DFT results

Al3GaP4 in P-43m | DFT (PBE) | volume per atom: 20.9 Å3/atom
TlYS2 in R-3m, (11-20) surface, 5.9 Å film | DFT-LDA | calculated direct band gap: 1.165 eV
WTe2 in R3m, sheet, 3 layers | PBE0@PBE (remark: doubtful) | IP: 5.22 eV
FeCuCo2Mn2Ni2 in P4mm | r2SCAN meta-GGA (remark: doubtful) | electronic DOS in a window of about ±0.4 eV centered on the Fermi energy: 0.582 states/eV per atom | DOS spin polarization near EF: -45.46 %